Calculated properties

Task: estimate the r2SCAN on r2SCAN+rVV10 geometries result for a surface F atom (bonded to Al; 0.1 Å below the adsorbate-free surface's top heavy atom; F-Al 1.66 Å; one of 4 alike) beside intact adsorbed aniline on F/AlN(0001) at θ = 0.75 F per surface Al (surface coverage 1.00 nm⁻²) (remark: the slab has an unscreened polarization field; a bond of the surface opens).
Answer: net Bader charge of the fluorine atom in the ground state -0.85 e and net Bader charge of the core-ionized fluorine atom, core-hole charge included -0.01 e

Q: What does r2SCAN meta-GGA give for F bound to the B vacancy in TiB2 (P6/mmm) (fluorine with 3 Ti and 4 B in its coordination shell)?
A: The Bader charge on F is -0.82 e and the volume of the F atom's Bader basin is 7.6 Å³.

Task: estimate the r2SCAN meta-GGA result for F at a vacancy trap site in Zr (P6_3/mmc) (F in 5-fold Zr coordination).
Answer: Bader charge on F -0.89 e and volume of the F atom's Bader basin 10.9 Å³

Task: estimate the r2SCAN on r2SCAN+rVV10 geometries result for an F atom (bonded to N, and to Hf of the surface) of intact adsorbed NF3 on clean m-HfO2(001) (surface coverage 0.95 nm⁻²) (remark: the surface is metastable, as it has a lower form; at best metastable, as a reacted form is lower).
Answer: net Bader charge of the fluorine atom in the ground state -0.41 e